- gaseous Fe(Me-amd)2, Me-amd: N,N'-dimethylacetamidinato: PBE0-D3(BJ) (remark: a ground state's spin is unsure) E_T − E_Q 27.6 kJ/mol, energy of the broken-symmetry singlet relative to the quintet 79.2 kJ/mol
- gaseous Fe(OAc)2: r2SCAN-D4//PBE0-D3(BJ) E_T − E_Q 27.0 kJ/mol